Computed values

* cubic BaZrO3(110) deposited on orthorhombic CaZrO3(001): r²SCAN+rVV10 work of separation 2.94 J/m^2, minimum interfacial distance 2.09 Å, interface dipole (ID) 0.501 eV
* Fm-3m LaS(100) on Pnma NiGe(011): r²SCAN+rVV10 work of separation 1.67 J/m^2, minimum interfacial distance 2.82 Å, junction contact potential -2.78 eV
* MoO3/SnS2 vdW heterojunction: HSE06 with r²SCAN's spin-orbit shift computed band gap Eg of the bottom layer 2.46 eV, computed band gap Eg of the top layer 3.04 eV
* cubic CuBr(100)/tetragonal Cu2ZnSnS4(100) junction: r²SCAN+rVV10 with HSE06 band edges valence band offset ΔEv (positive if lower in the substrate) 0.151 eV, conduction band offset ΔEc (positive if lower in the substrate) 1.01 eV
* cubic TiN(100) deposited on cubic Rb2Te(111): r²SCAN+rVV10 with HSE06 band edges (remark: this method failed a lab check: a barrier's change between two metals on one substrate) Schottky barrier Φn 0.391 eV, Schottky barrier Φp 2.13 eV
* tetragonal La2BiO2(101) deposited on hexagonal ZnO(11-20): r²SCAN+rVV10 minimum interfacial distance 1.97 Å, interface dipole (ID) -2.10 eV
* tetragonal MgTa2O6(100)/tetragonal SnO2(100) junction: r²SCAN+rVV10 with HSE06 band edges valence band offset ΔEv (positive if lower in the substrate) 0.0347 eV, conduction band offset ΔEc (positive if lower in the substrate) 1.63 eV
* Hf2RuZn in Fm-3m: r2SCAN meta-GGA formation energy from the elements -0.43 eV per atom